Zr₃AlC₂ MAX phase, point defect Mn(Zr) (6-fold site), 1 in 18 by PBEsol → N(E) within ~0.4 eV of EF 0.346 states/eV per atom
LaCo₄Al in P6̄m2, No. 187, point defect Ba(La), 1 in 6 by PBEsol → N(E) within ~0.4 eV of EF 1.188 states/eV per atom, DOS spin polarization near EF -56.25 %, total spin magnetic moment of the cell 24.24 μ_B, largest atomic spin magnetic moment 1.466 μ_B
Cu₄GaP₁₀ in R3m, No. 160, point defect V(Cu) (q = 0) (4-fold site), 30-atom cell by LDA → N(E) within ~0.4 eV of EF 0.428 states/eV per atom
γ′-Ni₃Al in Pm3̄m, No. 221, point defect Ge(Ni), 1 in 24 by MS-PBEl → N(E) within ~0.4 eV of EF 0.573 states/eV per atom, DOS spin polarization near EF -31.81 %, total spin magnetic moment of the cell 4.146 μ_B, largest atomic spin magnetic moment 0.363 μ_B
BaW₄O₁₂ in Im3̄m, No. 229, point defect Sn(W), 1 in 8 by optB88-vdW → N(E) within ~0.4 eV of EF 0.093 states/eV per atom
Fe₂Si in P3̄m1, No. 164 by LDA → N(E) within ~0.4 eV of EF 0.839 states/eV per atom, DOS spin polarization near EF 3.55 %, largest atomic spin magnetic moment 2.424 μ_B
Sr₄In₂N in I4₁/amd, No. 141, point defect B(N), 1 in 4 by PBEsol (remark: doubtful: a missing or small moment may come from starting with too little spin, or none) → N(E) within ~0.4 eV of EF 0.665 states/eV per atom
Sc₄CoPd₂Zn in R3̄m, No. 166, point defect Oᵢ (q = 0), 32-atom cell by r²SCAN → N(E) within ~0.4 eV of EF 0.592 states/eV per atom
VMoPt₄Si₆ in Pm, No. 6, point defect Vac(Si) (q = 0) (site 1 of 6), 24-atom cell by r²SCAN → N(E) within ~0.4 eV of EF 0.380 states/eV per atom
YZr₂Ga₉ in P4/mmm, No. 123 by PBEsol (remark: doubtful) → N(E) within ~0.4 eV of EF 0.376 states/eV per atom
Y₃Ge₂Si₂ in P1̄, No. 2 by SOGGA → N(E) within ~0.4 eV of EF 0.425 states/eV per atom
Sr₅Ge₃ in I4/mcm, No. 140 by rVV10 → N(E) within ~0.4 eV of EF 0.563 states/eV per atom
Pd₆AgBi in P4/mmm, No. 123 by PBEsol → N(E) within ~0.4 eV of EF 0.768 states/eV per atom, arithmetic mean of the Voigt and Reuss shear moduli 37.20 GPa, modulus of elasticity (Hill average) 103.9 GPa, single-crystal elastic constant C11 254.9 GPa, single-crystal elastic constant C12 102.5 GPa, single-crystal elastic constant C13 148.6 GPa
Hf₃Ta₂NbC₆ in Pmm2, No. 25, point defect N(C) (site 2 of 6), 16.7% N by r²SCAN → N(E) within ~0.4 eV of EF 0.271 states/eV per atom
TiRuRhAl in F4̄3m, No. 216, point defect Zn(Al), 1 in 8 by vdW-DF-cx → N(E) within ~0.4 eV of EF 0.256 states/eV per atom
TaMo₃S₇Se in P3m1, No. 156, point defect As(S) (site 3 of 7), 1 in 28 by rVV10 → N(E) within ~0.4 eV of EF 0.208 states/eV per atom
Zr8C4N3O in R-3m, neutral Zr vacancy (next to 3 C and 3 N), 32-atom cell by LAK → N(E) within ~0.4 eV of EF 0.221 states/eV per atom
TaRh in Pmma, No. 51, point defect Zr(Ta) (site 1 of 2), 1 in 12 by PBEsol → N(E) within ~0.4 eV of EF 0.839 states/eV per atom
BaAgIn₆ in P4/mmm, No. 123, point defect Ba(In) (q = 0) (next to 2 Ag and 3 In), 32-atom cell by r²SCAN+SOC → N(E) within ~0.4 eV of EF 0.332 states/eV per atom
Ru₂FeAl in R3̄m, No. 166, point defect Au(Ru), 1 in 16 by r²SCAN → N(E) within ~0.4 eV of EF 0.533 states/eV per atom, total spin magnetic moment of the cell 0.036 μ_B, largest atomic spin magnetic moment 3.136 μ_B
Mg₁₂In₃Ga in P4/mmm, No. 123 by HSE06 → N(E) within ~0.4 eV of EF 0.354 states/eV per atom
SrCa2Pt8Pd in C2/m, neutral Pt vacancy (7-fold site), 36-atom cell by r²SCAN → N(E) within ~0.4 eV of EF 0.568 states/eV per atom
Sc₇CBr₁₂ in R3, No. 146, point defect Cl(Br) (site 3 of 4), 1 in 24 by MS1 → N(E) within ~0.4 eV of EF 0.375 states/eV per atom
CuIn in I4/m, No. 87, point defect V(In) (q = 0), 24-atom cell by r²SCAN+SOC → N(E) within ~0.4 eV of EF 0.378 states/eV per atom
DyCu₄Al₈ in C2/m, No. 12 by PBEsol → N(E) within ~0.4 eV of EF 0.595 states/eV per atom, DOS spin polarization near EF -57.98 %, largest atomic spin magnetic moment 4.565 μ_B
CuAl₂O₄ in Fd3̄m, No. 227 by PBEsol+SOC → N(E) within ~0.4 eV of EF 0.489 states/eV per atom, largest atomic spin magnetic moment 0.630 μ_B, highest atom-resolved orbital moment mL in absolute value 0.137 μ_B
ZrTiN2 in P-3m1, neutral Ti vacancy, 32-atom cell by PBEsol → N(E) within ~0.4 eV of EF 0.327 states/eV per atom
Zr₂PtGa₂ in P4/mbm, No. 127 by HISS → N(E) within ~0.4 eV of EF 0.247 states/eV per atom
TaZn₃ in P4/mmm, No. 123, point defect Ga(Zn) (next to 4 Ta and 8 Zn), 1 in 24 by HISS → N(E) within ~0.4 eV of EF 0.203 states/eV per atom
MgAu₃Cu in C2/c, No. 15, point defect Cu(Mg) (q = 0), 30-atom cell by PBEsol → N(E) within ~0.4 eV of EF 0.297 states/eV per atom
V₃S₄ in P6₃/m, No. 176, point defect B(S) (6-fold site), 1 in 16 by HSE03 → N(E) within ~0.4 eV of EF 0.325 states/eV per atom
TiVRuSn in F4̄3m, No. 216, point defect Mn(Ru), 1 in 8 by r²SCAN → N(E) within ~0.4 eV of EF 0.297 states/eV per atom, DOS spin polarization near EF 40.35 %, total spin magnetic moment of the cell 23 μ_B, largest atomic spin magnetic moment 2.361 μ_B